We ran AM05 on a neutral vacancy on the antimony sublattice (site 2 of 2) in ZrY5Sb6 (#12) (36 atoms per supercell) and found that its density of states within about 0.4 eV of the Fermi energy is 0.372 states/eV per atom. We ran HSE on a neutral Ir vacancy (next to 8 Ir and 4 Ni) in RuIr6Ni (P4/mmm) (32-atom cell) and found that its density of states within about 0.4 eV of the Fermi energy is 0.857 states/eV per atom. When a neutral hydrogen interstitial in GaY2Si2 (#127) (30 atoms per supercell) is calculated with DFT-LDA, the density of states within about 0.4 eV of the Fermi energy is 0.376 states/eV per atom. When a neutral vacancy on the arsenic sublattice in MnZnAsO (#129) (32 atoms per supercell) is calculated with r2SCAN+rVV10, the density of states within about 0.4 eV of the Fermi energy is 0.214 states/eV per atom, the spin polarization near E_F is 31.78 % and the maximum spin magnetic moment on a single atom is 4.191 μ_B. When chlorine replacing carbon (site 5 of 7) in Nb3TaTi3C7 (#160) (Cl doping level: 3.57%) is calculated with r²SCAN (remark: doubtful: the average over energy may be far from the value at the Fermi level itself, and can even change the other way), the density of states within about 0.4 eV of the Fermi energy is 0.277 states/eV per atom. When Sc4PtAu3 (Pmmm) is calculated with HISS, the density of states within about 0.4 eV of the Fermi energy is 0.453 states/eV per atom. When TaSc8SbS4 (#38) is calculated with WC, the density of states within about 0.4 eV of the Fermi energy is 0.785 states/eV per atom. When SnAuAg4 (#12) is calculated with mTASK, the density of states within about 0.4 eV of the Fermi energy is 0.245 states/eV per atom. We ran HSE on a neutral vacancy on the rhodium sublattice in InZnRhZr (#216) (32 atoms per supercell) and found that its density of states within about 0.4 eV of the Fermi energy is 0.295 states/eV per atom. We ran r2SCAN+SOC on lutetium replacing titanium in CoTiSi (#157) (1/9 substitution) and found that its density of states within about 0.4 eV of the Fermi energy is 0.623 states/eV per atom. We ran TM on Ru3WGe4 (#146) and found that its density of states within about 0.4 eV of the Fermi energy is 0.609 states/eV per atom. When a neutral vacancy on the zinc sublattice in ZnRu4Hf5 (#123) (40 atoms per supercell) is calculated with BEEF-vdW, the density of states within about 0.4 eV of the Fermi energy is 0.366 states/eV per atom. When ruthenium replacing iron (next to 8 Fe) in Fe6Si (#166) (1/24 substitution) is calculated with GGA-PBEsol, the density of states within about 0.4 eV of the Fermi energy is 0.915 states/eV per atom, the spin polarization near E_F is 24.27 %, the total spin magnetic moment of the cell is 46.23 μ_B and the maximum spin magnetic moment on a single atom is 2.412 μ_B. As measured, Cu2UGe2 (I4/mmm) has an ordered moment of 1.6 μB (ThCr2Si2 type, for U). We ran r²SCAN on Cu2UGe2 (#139) and found that its density of states within about 0.4 eV of the Fermi energy is 0.539 states/eV per atom, its spin polarization near E_F is 60.16 % and its maximum spin magnetic moment on a single atom is 2.506 μ_B. We ran r2SCAN+D4 on La4AsPTe2 (#25) and found that its density of states within about 0.4 eV of the Fermi energy is 0.409 states/eV per atom. When a neutral Mo vacancy (8-fold site) in Ta4Mo3Ir (Pmmm) (32-atom cell) is calculated with r²SCAN, the density of states within about 0.4 eV of the Fermi energy is 0.575 states/eV per atom. When a neutral strontium-on-magnesium antisite (site 1 of 3) in Al2Mg6Sr (#123) (72 atoms per supercell) is calculated with HISS, the density of states within about 0.4 eV of the Fermi energy is 0.356 states/eV per atom. We ran HISS on a neutral iridium interstitial in AuIr2Ti2 (#127) (30 atoms per supercell) and found that its density of states within about 0.4 eV of the Fermi energy is 0.354 states/eV per atom. When sulfur replacing oxygen in TaLi8O6 (#148) (S doping level: 16.7%) is calculated with r²SCAN, the density of states within about 0.4 eV of the Fermi energy is 0.249 states/eV per atom. We ran AM05 on Ir4Co5 (I4/mmm) and found that its density of states within about 0.4 eV of the Fermi energy is 1.406 states/eV per atom, its spin polarization near E_F is -8.15 % and its maximum spin magnetic moment on a single atom is 1.186 μ_B. We ran MGGAC on Zn2AgLiPd2Ba2 (#6) and found that its density of states within about 0.4 eV of the Fermi energy is 0.481 states/eV per atom. When AlCoTi (#107) is calculated with DFT-LDA, the density of states within about 0.4 eV of the Fermi energy is 0.969 states/eV per atom. When As substituting for S (site 1 of 2) in UScS3 (Cmcm) (5.56% As) is calculated with GGA-PBEsol, the density of states within about 0.4 eV of the Fermi energy is 1.290 states/eV per atom, the spin polarization near E_F is 81.88 %, the total spin magnetic moment of the cell is 14.04 μ_B and the maximum spin magnetic moment on a single atom is 2.010 μ_B. We ran GGA-PBEsol on MnCuSrSe3 (#11) and found that its density of states within about 0.4 eV of the Fermi energy is 0.395 states/eV per atom, its spin polarization near E_F is 77.17 % and its maximum spin magnetic moment on a single atom is 3.696 μ_B.